First-principles data

* SrFeZnP in P4/nmm: r2SCAN meta-GGA magnetic ordering temperature in the mean-field approximation 520 K, TCW -890 K, bandwidth of the spin-wave dispersion 398 meV, maximum magnon velocity v_max 100 km/s
* La3Ga3Si2 in Cmcm: r2SCAN meta-GGA plasma frequency 2.38 eV, root mean square (RMS) electron velocity on the Fermi surface 2.95 ×10⁵ m/s, figure of merit ρ0λ 28.3 ×10⁻¹⁶ Ω m², smallest principal plasma frequency 2.30 eV, ωp,max 2.51 eV, resistivity × MFP along the best axis 25.9 ×10⁻¹⁶ Ω m²
* LaRhZnIn3 in Pmma: r2SCAN meta-GGA atomic volume 22.0 Å³/atom
* SnN2F4 in #2: r2SCAN+rVV10 effective electron mass in the a direction 0.60 m₀, effective mass of electrons along the crystallographic b axis 0.78 m₀
* Ti2IrPdCu2Al2 in #115: r2SCAN meta-GGA plasma frequency 3.08 eV, root mean square (RMS) electron velocity on the Fermi surface 3.03 ×10⁵ m/s, figure of merit ρ0λ 16.1 ×10⁻¹⁶ Ω m², smallest principal plasma frequency 3.07 eV, ωp,max 3.10 eV, resistivity × MFP along the best axis 15.9 ×10⁻¹⁶ Ω m²
* L21 Ru2TaGa: r2SCAN meta-GGA mean atoms-in-molecules (AIM) charge on Ru -0.90 e, mean atoms-in-molecules (AIM) charge on Ta 1.42 e, mean atoms-in-molecules (AIM) charge on Ga 0.37 e
* SrZn3Al2 in #63: r2SCAN meta-GGA worst-axis resistivity scaling figure of merit ρ0 × λ 48.0 ×10⁻¹⁶ Ω m²
* Y4ZnSn3 in #25: r2SCAN meta-GGA formation energy -0.75 eV per atom